First-principles data

[DFT-PBE] rock-salt CdS (space group Fm-3m), (001) surface, 8.1 Å film: computed band gap = 0.00 eV; vs experiment: bulk CdS (wurtzite, P63mc): band gap = 2.45 eV (direct)